ZrHg2Sb (I-4m2) (-2.4% biaxial strain in the (001) plane) was studied in SCAN+rVV10, where its density of states within about 0.2 eV of the Fermi energy equals 0.380 states/eV per atom, its mean Fermi velocity ⟨vF⟩ equals 5.587 10⁵ m/s, its strain energy equals 14.48 meV atom⁻¹ and its average in-plane stress (σxx + σyy)/2 (tensile > 0) equals -4.766 GPa.
Within DFT-PBEsol, tetragonal Zr2RuPt3Si4 (P-4m2) is found to have a density of states within about 0.2 eV of the Fermi energy of 0.336 states/eV per atom.
Within DFT (LDA), RuCu5 (P4/mmm) is found to have a density of states within about 0.2 eV of the Fermi energy of 0.621 states/eV per atom.
Within DFT-PBEsol, rhombohedral W4Mo3 (R-3m) (ε_biax = +2.4% in the (0001) plane) is found to have a density of states within about 0.2 eV of the Fermi energy of 0.518 states/eV per atom, a strain energy of 27.64 meV atom⁻¹ and an average in-plane stress (σxx + σyy)/2 (tensile > 0) of 11.57 GPa.
monoclinic ordered Sn0.6Ge0.4 (Cm) (applied [100]–[010] shear of +1.2%) was studied in HSEsol, where its density of states within about 0.2 eV of the Fermi energy equals 0.368 states/eV per atom.
Within DFT-PBEsol, tetragonal Fe3Co3Pd2 (P4mm) is found to have a density of states within about 0.2 eV of the Fermi energy of 0.685 states/eV per atom, a degree of spin polarisation around EF of -54.94 %, a maximum spin magnetic moment on a single atom of 2.852 Bohr magnetons and an orbital magnetic moment of the most magnetic element of 0.056 Bohr magnetons.
SrVF6 (Fm-3m) (on the lattice of SrMoF6) was studied in DFT-r2SCAN (remark: doubtful: the run may have ended in a false, metastable or unconverged electronic or spin state), where its density of states within about 0.2 eV of the Fermi energy equals 1.017 states/eV per atom.
Co2PdCu2 (C2/m) was studied in optPBE-vdW, where its density of states within about 0.2 eV of the Fermi energy equals 0.786 states/eV per atom, its degree of spin polarisation around EF equals -61.85 % and its maximum spin magnetic moment on a single atom equals 1.603 Bohr magnetons.